Formula  Symmetry  Functional  Result
W2Ni3Pt4  C2/m  r²SCAN  density 17.84 g/cm³; energy above competing phases -10 meV/atom; cohesive energy 6.10 eV/atom; states at Fermi level 0.44 per eV per atom
RhNi₃Zr₄  Pmm2  r²SCAN  volume 17 Å³ per atom